Computed values

r²SCAN+rVV10 gives dhcp FeH (112̄0) (6.5 Å thick) (remark: doubtful: it includes the strain energy of another functional's geometry) a surface energy per unit area of 1.96 J m⁻².

r²SCAN+rVV10 gives cubic K₂GeF₆ (1 1 0) (11.6 Å thick) a surface energy per unit area of 0.29 J m⁻².

HSE12s gives cubic CoNiZnGe (1 1 0) [F4̄3m, No. 216] (6.0 Å thick) (remark: doubtful: it includes the strain energy of another functional's geometry) a surface energy per unit area of 1.15 J m⁻².

r2SCAN predicts that tetragonal VRh₃Ga₂ (1 1 0) [P4/mmm, No. 123] (4.0 Å thick) has a surface energy per unit area of 1.98 J m⁻².